DFT results

r2SCAN gives the (10-2) face of monoclinic Y2IrO6 (space group P21/c) a surface energy γ of 0.75 J/m2. r2SCAN gives the (10-11) face of rhombohedral Er3Mn2Co7 (space group R-3m) a surface energy γ of 1.86 J/m2.